Computed values

crystal  space group  system  functional  remark  result
monoclinic HfO2  P21/c  Sc on Hf's site next to Si on Hf's site, charge -1  r²SCAN  such values missed their lab check  O 1s initial-state CLS (binding-energy scale, perfect-crystal reference) of one atom at a distance of 1.2 Å from the defect centre 0.14 eV; O 1s initial-state CLS (binding-energy scale, perfect-crystal reference) of one atom at a distance of 1.3 Å from the defect centre 0.15 eV; initial-state O 1s core-level binding energy shift relative to pristine bulk for an atom 2.5 Å from the defect center (3rd highest value among 3 inequivalent site types at that distance) -0.46 eV; initial-state O 1s core-level binding energy shift relative to the pristine crystal for an atom 2.5 Å from the defect center (2nd highest value among 3 inequivalent site types at that distance) -0.25 eV; initial-state O 1s BE shift vs. pristine bulk (one atom at 2.5 Å from the defect center, highest-valued of 3 distinct environments there) 0.36 eV; O 1s initial-state CLS (binding-energy scale, perfect-crystal reference) of one atom at a distance of 2.9 Å from the defect centre -0.33 eV
HfZrO4  Pc  Si on Hf's site next to Sr on Hf's site, polar orthorhombic phase, Hf and Zr in alternate (001) planes, charge -2  r²SCAN  such values missed their lab check  O 1s initial-state CLS (binding-energy scale, perfect-crystal reference) of one atom at a distance of 3.2 Å from the defect centre -0.64 eV; O 1s initial-state CLS (binding-energy scale, perfect-crystal reference) of one atom at a distance of 3.3 Å from the defect centre 0.15 eV; O 1s initial-state CLS (binding-energy scale, perfect-crystal reference) of one atom at a distance of 3.5 Å from the defect centre -0.71 eV; O 1s initial-state CLS (binding-energy scale, perfect-crystal reference) of one atom at a distance of 3.7 Å from the defect centre -1.07 eV; O 1s initial-state CLS (binding-energy scale, perfect-crystal reference) of one atom at a distance of 3.8 Å from the defect centre -0.13 eV; O 1s initial-state CLS (binding-energy scale, perfect-crystal reference) of one atom at a distance of 4.0 Å from the defect centre -0.58 eV
periclase (MgO)  -  F-Li pair (F(O)–Li(Mg)), charge state 0  r²SCAN  such values missed their lab check  initial-state chemical shift of the O 1s binding energy with respect to the defect-free host, averaged over 4 atoms located 2.4 Å from the center of the defect -0.31 eV; O 1s initial-state CLS (binding-energy scale, perfect-crystal reference) of one atom at a distance of 3.2 Å from the defect centre -0.37 eV
monoclinic O2Zr  -  Si-Y pair (Si(Zr)–Y(Zr)), charge state -1  r²SCAN  such values missed their lab check  initial-state O 1s BE shift vs. pristine bulk (one atom at 2.9 Å from the defect center, highest-valued of 3 distinct environments there) 0.39 eV; O 1s initial-state CLS (binding-energy scale, perfect-crystal reference) of one atom at a distance of 3.2 Å from the defect centre -0.58 eV; O 1s initial-state CLS (binding-energy scale, perfect-crystal reference) of one atom at a distance of 3.3 Å from the defect centre -0.40 eV; O 1s initial-state CLS (binding-energy scale, perfect-crystal reference) of one atom at a distance of 3.5 Å from the defect centre 0.36 eV; O 1s initial-state CLS (binding-energy scale, perfect-crystal reference) of one atom at a distance of 3.8 Å from the defect centre -0.33 eV; O 1s initial-state CLS (binding-energy scale, perfect-crystal reference) of one atom at a distance of 4.1 Å from the defect centre -0.70 eV
β-Ga2O3  C2/m, No. 12  K incorporated on the Ga sublattice (K(Ga)), charge state -2, at the Ga site coordinated by 6 O at 1.94–2.07 Å  r²SCAN  such values missed their lab check  O 1s initial-state CLS (binding-energy scale, perfect-crystal reference) of one atom at a distance of 2.3 Å from the defect centre -2.06 eV; average initial-state O 1s core-level shift (CLS, binding-energy scale) from pristine bulk for 2 atoms in the shell 2.4 Å from the defect center, lower in value of the shell's 2 environments -1.79 eV; O 1s BE shift vs. defect-free bulk in the initial-state approximation (single atom 2.4 Å from the defect centre, higher-valued of 2 environments at this distance) -1.45 eV; initial-state chemical shift of the O 1s binding energy with respect to the defect-free host, averaged over 2 atoms located 2.5 Å from the center of the defect -1.36 eV; O 1s initial-state CLS (binding-energy scale, perfect-crystal reference) of one atom at a distance of 3.0 Å from the defect centre -0.25 eV
quartz (O2Si)  P3_221, No. 154  Sn-K pair (Sn(Si)–K(i)), charge state +1  r²SCAN  such values missed their lab check  O 1s initial-state CLS (binding-energy scale, perfect-crystal reference) of one atom at a distance of 1.6 Å from the defect centre 1.05 eV; O 1s initial-state CLS (binding-energy scale, perfect-crystal reference) of one atom at a distance of 1.8 Å from the defect centre 0.92 eV; O 1s initial-state CLS (binding-energy scale, perfect-crystal reference) of one atom at a distance of 2.3 Å from the defect centre 0.89 eV; Si 2p initial-state CLS (binding-energy scale, perfect-crystal reference) of one atom at a distance of 2.7 Å from the defect centre 0.90 eV; average initial-state O 1s core-level shift (CLS, binding-energy scale) from pristine bulk for 2 atoms in the shell 3.1 Å from the defect center, lower in value of the shell's 2 environments 1.02 eV; O 1s BE shift vs. defect-free bulk in the initial-state approximation (single atom 3.1 Å from the defect centre, higher-valued of 2 environments at this distance) 1.13 eV
hexagonal La2O3  P-3m1, No. 164  Hf-Sr pair (Hf(La)–Sr(La)), charge state -2, at the O site coordinated by 4 La at 2.37–2.45 Å  r²SCAN  such values missed their lab check  O 1s initial-state CLS (binding-energy scale, perfect-crystal reference) of one atom at a distance of 3.5 Å from the defect centre 0.13 eV; initial-state O 1s BE shift vs. pristine bulk (one atom at 3.9 Å from the defect center, lower-valued of 2 distinct environments there) -0.42 eV; O 1s BE shift vs. defect-free bulk in the initial-state approximation (single atom 3.9 Å from the defect centre, higher-valued of 2 environments at this distance) 0.08 eV; O 1s initial-state CLS (binding-energy scale, perfect-crystal reference) of one atom at a distance of 5.2 Å from the defect centre -0.34 eV
rutile TiO2  P42/mnm  Ga on Ti's site next to interstitial H, charge 0  r²SCAN  such values missed their lab check  O 1s initial-state CLS (binding-energy scale, perfect-crystal reference) of one atom at a distance of 1.1 Å from the defect centre 0.77 eV; O 1s initial-state CLS (binding-energy scale, perfect-crystal reference) of one atom at a distance of 1.7 Å from the defect centre -0.07 eV; O 1s initial-state CLS (binding-energy scale, perfect-crystal reference) of one atom at a distance of 2.2 Å from the defect centre -0.09 eV; O 1s initial-state CLS (binding-energy scale, perfect-crystal reference) of one atom at a distance of 2.4 Å from the defect centre -0.13 eV; initial-state chemical shift of the O 1s binding energy with respect to the defect-free host, averaged over 2 atoms located 2.7 Å from the center of the defect -0.05 eV; O 1s initial-state CLS (binding-energy scale, perfect-crystal reference) of one atom at a distance of 2.8 Å from the defect centre -0.06 eV